Formula & Space group & Case & Functional & Remark & Formation energy [eV per atom] \\
\hline
orthorhombic Sr-Rh-Au compound Sr$_{4}$RhAu & Pmmn & superlattice with 2/2 periodicity & WC & - & -0.33 \\
monoclinic Fe-Pt-Co-Pd compound FePtCo$_{2}$Pd$_{8}$ & Pm & - & HSE06 & doubtful: it includes the strain energy of another functional's geometry & -0.26 \\
cubic Hf-Ni-Hg compound HfNi$_{4}$Hg & F$\bar{4}$3m & - & LDA & doubtful: it includes the strain energy of another functional's geometry & -0.40 \\
hexagonal CrCoSi (chromium cobalt silicide) & P6$_{3}$/mmc & - & LDA & doubtful & -0.35 \\